First-principles data

formula	space group	method	result
gold tin fluoride AuSnF	No. 5	DFT-r2SCAN	electrons per atom (filled shells, Au 5d) 9.7; band centre from the Fermi level (filled shells, Au 5d) -5.09 eV; electrons per atom (filled shells, Sn 5s) 1.6; band centre from the Fermi level (filled shells, Sn 5s) -6.86 eV; electrons per atom (filled shells, Sn 5p) 1.9; band centre from the Fermi level (filled shells, Sn 5p) -4.50 eV
La2IrZn5	Cmcm	DFT-r2SCAN	energy of formation -0.43 eV/atom
Ba2ScO3F	No. 129	DFT-r2SCAN	volume 16.7 Å³/atom
La-Rh-Zn-Ga compound La2Rh4ZnGa3	No. 115	DFT-r2SCAN	field gradient Vzz (La) 0.79 ×10²¹ V/m²; field gradient's asymmetry (La) 0.19; quadrupole coupling size (La) 3.94 MHz; highest NQR line (La) 0.842 MHz; field gradient Vzz (Zn) 0.76 ×10²¹ V/m²; field gradient's asymmetry (Zn) 0.00
C8H14N4O	No. 2	r²SCAN+rVV10 shifted to the HSE06 gap	refractive index at 589 nm (at 43° from a) 1.52; refractive index at 589 nm (at 48° from a) 1.70; refractive index at 589 nm (at 24° from b) 1.96
Zr-Ni-Rh compound ZrNi4Rh	No. 216	DFT-r2SCAN	log moment slope with log volume 1.98; hydrostatic bulk modulus 209 GPa
lead gallium bromide PbGa2Br8	No. 12	r²SCAN+rVV10	energy of formation -0.95 eV/atom
thallium silver vanadium sulfide Tl2AgVS4	No. 15	r²SCAN+rVV10	shear modulus 7.1 GPa; Young's modulus 19.5 GPa; Poisson ratio 0.37; density 5.74 g/cm³; hydrostatic bulk modulus 24.3 GPa; universal anisotropy index 3.9